Calculated properties

compound  system  functional  remark  result
zinc- and fluorine-doped TiO₂ of the α-PbO₂ type (1 Zn in place of titanium and 2 F in place of oxygen in 16 formula units)  lowest arrangement found, stress-free, space group C2  r2SCAN+rVV10  not checked against measurements; the α-PbO2-type cell's phonons weren't tested  mean bond distance around Ti 1.937 Å; Ti effective coordination number 5.5; mean bond distance around Zn 2.030 Å; Zn effective coordination number 5.5
α-PbO₂-structured TiO₂ with 1 In_Ti and 1 Ta_Ti substitutions in 16 formula units  lowest arrangement found, stress-free, space group P1  r2SCAN+rVV10  not checked against measurements; the α-PbO2-type cell's phonons weren't tested  mean bond distance around Ti 1.940 Å; Ti effective coordination number 5.5; mean bond distance around Ta 1.975 Å; Ta effective coordination number 5.7; mean bond distance around In 2.120 Å; In effective coordination number 5.9
TiO₂:Y,Sb (rutile, 1 Y_Ti + 1 Sb_Ti in 16 f.u.)  lowest arrangement found, stress-free, space group Cm  r2SCAN+rVV10  not checked against measurements; the rutile cell can't hold a distortion that may lower it  mean bond distance around Ti 1.955 Å; minimum bond length around Ti 1.857 Å; Ti effective coordination number 5.8; maximum atomic displacement of Ti relative to its ideal position 0.13 Å; mean bond distance around Y 2.187 Å; minimum bond length around Y 2.172 Å
TiO₂ in the rutile structure with Ga on 1 of the Ti sites and Li on 1 of the interstitial sites in 16 formula units  lowest arrangement found, stress-free, space group Cm  r2SCAN+rVV10  not checked against measurements; the rutile cell can't hold a distortion that may lower it  mean bond distance around Ti 1.946 Å; minimum bond length around Ti 1.810 Å; Ti effective coordination number 5.7; maximum atomic displacement of Ti relative to its ideal position 0.27 Å; mean bond distance around Ga 1.972 Å; minimum bond length around Ga 1.969 Å